DFT results

formula & space group & case & functional & remark & top optical phonon [cm-1] \\
\hline
ScAl2CNO & R-3m & +1.5% uniaxial strain along [11-20] & PBEsol & without LO-TO splitting & 747 \\